According to transition-state theory on r²SCAN+rVV10 (no better than guessing on published processes), the initial uptake of tetrakis(dimethylamido)hafnium after the inhibitor benzotriazole (100 Pa; a full layer wherever it stays) on bare W(110) versus amorphous Si3N4 with 4.3 NH2 and 4.3 NH per nm² (precursor at 10 Pa) (remark: this method missed its lab check on sticking probabilities; first steps on ideal surfaces, not a film's selectivity; one patch of a glass that a learned potential made; the limits are for a further step that takes 1 s or no time; the slab has a lower form; this approach missed its lab check on selectivity; uptake on Si3N4 may be too low; uptake on W(110) may be too high) has a lower limit of log10 of the uptake rate on W(110) over that on Si3N4 (150 °C) of 40.9, a lower limit of log10 of the uptake rate on W(110) over that on Si3N4 (250 °C) of 33.4, a lower limit of log10 of the uptake rate on W(110) over that on Si3N4 (350 °C) of 28.0, a upper limit of log10 of the uptake rate on W(110) over that on Si3N4 (150 °C) of 50.1, a upper limit of log10 of the uptake rate on W(110) over that on Si3N4 (250 °C) of 40.9 and a upper limit of log10 of the uptake rate on W(110) over that on Si3N4 (350 °C) of 34.3.